DFT results

* SrPtAs2O5 (Pnma): r²SCAN crystal density 5.45 g/cm^3, energy above the lowest-energy combination of other phases 39 meV atom⁻¹, crystal binding energy relative to isolated atoms 4.77 eV per atom